monoclinic AuIn8Bi2 (C2/m) | PBEsol | lowest optical phonon frequency at Γ (imaginary shown as negative) 22.60 cm^-1
monoclinic HfTa2Nb2C5 (C2/m) | PBEsol | lowest optical phonon frequency at Γ (imaginary shown as negative) 140.8 cm^-1
orthorhombic Cd3Hg2Te5 (Imm2) | PET-OMat-S (machine-learned potential) | lowest optical phonon frequency at Γ (imaginary shown as negative) 21.88 cm^-1
tetragonal WFePt2 (P4/mmm) | EAM (force field) | lowest optical phonon frequency at Γ (imaginary shown as negative) 69.21 cm^-1